Calculations on the band of the Sn-Cl stretch of Cl bonded to Sn (one mode per cell) at the reacting site after the step MoO2Cl2 → MoO2Cl* + Cl* on bare rutile SnO2(110) (1.3 nm² cell) with PBEsol (remark: the product may have lower forms) yield a bond length averaged over the stretching bonds of 2.352 angstrom.